According to r2SCAN meta-GGA, YSnF7 (P21/c) (T = 300 K) has a phonon thermal conductivity in the a direction inside one 100 nm grain of 1.9 W/m-K, a lattice thermal conductivity along the b axis within a single 100 nm grain of 1.9 W/m-K and a single-grain lattice thermal conductivity κ_l (c axis, 100 nm grain) of 2.0 W/m-K.
According to r2SCAN+rVV10, PdO2 (R-3m) (T = 600 K) has a phonon thermal conductivity in the a direction inside one 100 nm grain of 70 W/m-K, a lattice thermal conductivity along the b axis within a single 100 nm grain of 70 W/m-K and a single-grain lattice thermal conductivity κ_l (c axis, 100 nm grain) of 1.8 W/m-K.
According to r2SCAN+U, FeCrTeO6 (P42nm) (T = 300 K) has a phonon thermal conductivity in the a direction inside one 100 nm grain of 12 W/m-K, a lattice thermal conductivity along the b axis within a single 100 nm grain of 12 W/m-K and a single-grain lattice thermal conductivity κ_l (c axis, 100 nm grain) of 12 W/m-K.
According to r2SCAN+rVV10, CuS2F (C2221) (T = 300 K) (remark: metallic, and in good metals electrons carry most of the heat; the lattice part leaves out scattering by electrons, so may be too high) has a phonon thermal conductivity in the a direction inside one 100 nm grain of 1.8 W/m-K, a lattice thermal conductivity along the b axis within a single 100 nm grain of 0.60 W/m-K and a single-grain lattice thermal conductivity κ_l (c axis, 100 nm grain) of 1.4 W/m-K.
According to r2SCAN+U, MnTiTeO6 (P-31c) (T = 600 K) has a phonon thermal conductivity in the a direction inside one 100 nm grain of 2.8 W/m-K, a lattice thermal conductivity along the b axis within a single 100 nm grain of 2.8 W/m-K and a single-grain lattice thermal conductivity κ_l (c axis, 100 nm grain) of 1.8 W/m-K.
At the r2SCAN meta-GGA level, Cu2ZnGeSe4 (I-4) (at 300 K) shows a phonon thermal conductivity in the a direction inside one 100 nm grain of 2.8 W/m-K, a lattice thermal conductivity along the b axis within a single 100 nm grain of 2.8 W/m-K and a single-grain lattice thermal conductivity κ_l (c axis, 100 nm grain) of 2.6 W/m-K.
According to r2SCAN+U, NiV(PO4)2 (P21/m) (at 300 K) has a phonon thermal conductivity in the a direction inside one 100 nm grain of 6.7 W/m-K, a lattice thermal conductivity along the b axis within a single 100 nm grain of 5.9 W/m-K and a single-grain lattice thermal conductivity κ_l (c axis, 100 nm grain) of 5.5 W/m-K.
According to r2SCAN meta-GGA, BiGa2S4 (P4/nnc) (at 300 K) has a phonon thermal conductivity in the a direction inside one 100 nm grain of 1.8 W/m-K, a lattice thermal conductivity along the b axis within a single 100 nm grain of 1.8 W/m-K and a single-grain lattice thermal conductivity κ_l (c axis, 100 nm grain) of 4.3 W/m-K.
At the r2SCAN meta-GGA level, Mg2GaO2(BO3) (Pbam) (T = 600 K) shows a phonon thermal conductivity in the a direction inside one 100 nm grain of 3.5 W/m-K, a lattice thermal conductivity along the b axis within a single 100 nm grain of 3.4 W/m-K and a single-grain lattice thermal conductivity κ_l (c axis, 100 nm grain) of 7.9 W/m-K.
At the r2SCAN+rVV10 level, Mg2HgZnSe4 (I-42m) (T = 300 K) shows a phonon thermal conductivity in the a direction inside one 100 nm grain of 1.6 W/m-K, a lattice thermal conductivity along the b axis within a single 100 nm grain of 1.6 W/m-K and a single-grain lattice thermal conductivity κ_l (c axis, 100 nm grain) of 1.1 W/m-K.
At the r2SCAN+U level, Ni5O6 (C2/m) (T = 600 K) shows a phonon thermal conductivity in the a direction inside one 100 nm grain of 4.3 W/m-K, a lattice thermal conductivity along the b axis within a single 100 nm grain of 4.5 W/m-K and a single-grain lattice thermal conductivity κ_l (c axis, 100 nm grain) of 3.9 W/m-K.
At the r2SCAN meta-GGA level, ZnSnO2 (C2/m) (T = 300 K) shows a phonon thermal conductivity in the a direction inside one 100 nm grain of 0.73 W/m-K, a lattice thermal conductivity along the b axis within a single 100 nm grain of 2.9 W/m-K and a single-grain lattice thermal conductivity κ_l (c axis, 100 nm grain) of 1.1 W/m-K.
At the r2SCAN+rVV10 level, BaSr3Bi2O (I4mm) (T = 600 K) shows a phonon thermal conductivity in the a direction inside one 100 nm grain of 1.3 W/m-K, a lattice thermal conductivity along the b axis within a single 100 nm grain of 1.3 W/m-K and a single-grain lattice thermal conductivity κ_l (c axis, 100 nm grain) of 0.42 W/m-K.
At the r2SCAN meta-GGA level, CaMgSi (Pnma) (T = 600 K) shows a phonon thermal conductivity in the a direction inside one 100 nm grain of 2.4 W/m-K, a lattice thermal conductivity along the b axis within a single 100 nm grain of 2.5 W/m-K and a single-grain lattice thermal conductivity κ_l (c axis, 100 nm grain) of 2.4 W/m-K.
According to r2SCAN meta-GGA, keutschite (AgCu2AsS4) (T = 300 K) has a phonon thermal conductivity in the a direction inside one 100 nm grain of 1.0 W/m-K, a lattice thermal conductivity along the b axis within a single 100 nm grain of 1.0 W/m-K and a single-grain lattice thermal conductivity κ_l (c axis, 100 nm grain) of 0.72 W/m-K.
According to r2SCAN+rVV10, In2TeS2 (I41md) (T = 300 K) has a phonon thermal conductivity in the a direction inside one 100 nm grain of 1.1 W/m-K, a lattice thermal conductivity along the b axis within a single 100 nm grain of 1.1 W/m-K and a single-grain lattice thermal conductivity κ_l (c axis, 100 nm grain) of 1.0 W/m-K.